We ran transition-state theory on rev-vdW-DF2//r²SCAN+rVV10 (no better than guessing on published processes) on the initial uptake of (cyclopentadienyl)tris(dimethylamido)hafnium after the inhibitor butylphosphonic acid (100 Pa; a full layer wherever it stays) on clean copper (111) versus OH-terminated amorphous HfO2 (6.7 OH/nm²) (p_precursor = 10 Pa) (remark: this method missed its lab check on sticking probabilities; first steps on ideal surfaces, not a film's selectivity; one patch of a glass that a learned potential made; the limits are for a further step that takes 1 s or no time; this approach missed its lab check on selectivity; uptake on Cu(111) is rough; uptake on HfO2 is rough) and found that its lower bound on the base-10 logarithm of the uptake rate on Cu(111) relative to HfO2 at 150 °C is -39.2, its lower bound on the base-10 logarithm of the uptake rate on Cu(111) relative to HfO2 at 250 °C is -30.9, its lower bound on the base-10 logarithm of the uptake rate on Cu(111) relative to HfO2 at 350 °C is -25.2, its upper limit of the log10 uptake-rate ratio Cu(111)/HfO2 at 150 °C is -2.1, its upper limit of the log10 uptake-rate ratio Cu(111)/HfO2 at 250 °C is -0.9 and its upper limit of the log10 uptake-rate ratio Cu(111)/HfO2 at 350 °C is -0.1.